Calculated properties

Crystal; Space group; Case; Functional; Remark; Formation energy [eV]
BaCaBiBr; R-3m, no. 166; neutral vacant calcium site, relative to the pure elements, supercell of 32 atoms; HSE06 hybrid DFT; doubtful: it includes the strain energy of another functional's geometry; 3.90
Hf2Zr2TaSe10; P-3m1, no. 164; neutral hafnium self-interstitial, relative to the pure elements, supercell of 45 atoms; HSE06+D3(BJ); doubtful: it includes the strain energy of another functional's geometry; -0.74
SrAl2Se2Te2; Cccm; neutral Se-on-Te antisite, 28-atom cell, from the pure elements; DFT (PBEsol); -; -0.76
MnWO4; Cmcm, no. 63; neutral vacant tungsten site, relative to the pure elements, supercell of 36 atoms; r2SCAN+rVV10; not the ground state; 9.61
Hg2Zn3Se5; Cm; neutral Zn-on-Hg antisite, 30-atom cell, from the pure elements; DFT-LDA; doubtful: it includes the strain energy of another functional's geometry; -0.64
BaAlSnH; P3m1, no. 156; neutral vacant hydrogen site, relative to the pure elements, supercell of 36 atoms; HSE06 hybrid DFT; doubtful: it includes the strain energy of another functional's geometry; 0.93
full-Heusler LiRhGa2; -; neutral vacant rhodium site, relative to the pure elements, supercell of 64 atoms; HSE06 hybrid DFT; doubtful: it includes the strain energy of another functional's geometry; 2.15
TiTa2VSi8; C2, no. 5; neutral vacant tantalum site, relative to the pure elements, supercell of 36 atoms; DFT-LDA; doubtful: it includes the strain energy of another functional's geometry; 1.35
TiAl3; R-3m, no. 166; neutral vacant aluminum site (next to 9 Al and 3 Ti), supercell size: 36 atoms, chemical potential limit: Ti-rich; HSE06 hybrid DFT; doubtful: it includes the strain energy of another functional's geometry; 1.88
Sr2CaPt8Pd; C2/m; neutral Sr interstitial, 36-atom cell, from the pure elements; DFT (PBEsol); -; 1.45
Ca2RhZn3; R-3m; neutral Ca vacancy, 24-atom cell, from the pure elements; DFT-LDA; -; 1.95
Hf6Al2N; Fm-3m, no. 225; neutral hydrogen interstitial, relative to the pure elements, supercell of 36 atoms; r2SCAN meta-GGA; -; -0.47
Ba3Pd4Au4; I-42m; neutral H interstitial, 33-atom cell, from the pure elements; optB88-vdW; doubtful: it includes the strain energy of another functional's geometry; 0.08
FeAlSi; I4mm, no. 107; neutral iron antisite on the aluminum site, relative to the pure elements, supercell of 27 atoms; MACE-MPA-0 (machine-learned potential); -; 0.56
Y6AlTe2; P-62m, no. 189; neutral tellurium self-interstitial, relative to the pure elements, supercell of 27 atoms; r2SCAN+SOC; doubtful: it includes the strain energy of another functional's geometry; -0.34
V6AlSn; Pm-3, no. 200; neutral vacant aluminum site, relative to the pure elements, supercell of 32 atoms; PET-MAD-S 1.6 (machine-learned potential); -; 4.03